DFT results

rev-vdW-DF2 gives the surface reaction CH₂C(CH₂)CHO(ads) + O(ads) → CH₂C(CH₂)CO(ads) + OH(ads) on Ru(101̄1) (remark: this method missed its lab check) an activation energy relative to the separately adsorbed reactants of 1.50 eV. RPBE//rev-vdW-DF2 gives the surface reaction CH₃C(CH)O(ads) + O(ads) → CH₃C(C)O(ads) + OH(ads) on Mo(321) an activation energy relative to the separately adsorbed reactants of 1.49 eV.